Zr<sub>2</sub>MoGe<sub>2</sub> [P4/mbm], (100) face, 10.2 Å film | DFT (r2SCAN) | surface energy γ 2.36 J/m^2